Simulation summary

Compound & Case & Theory & Remark & Energy barrier for migration along [$\bar{1}$01] of the pair formed by Te on a Rh site and a Rh vacancy [eV] & Energy barrier for migration along [1$\bar{2}$1] of the pair formed by Te on a Rh site and a Rh vacancy [eV] \\
\hline
Te diffusion along the coincidence interface between Rh (111) and the Al-terminated (0001) face of α-Al$_{2}$O$_{3}$ & matched at 3:1 surface cells, rotated by 30°, Al2O3 strained by -2.2% and -2.2% & RPBE & the same calculation in r2SCAN missed its lab check; an idealized interface; the cell's two interfaces act on each other across the thin layer & 1.75 & 1.75 \\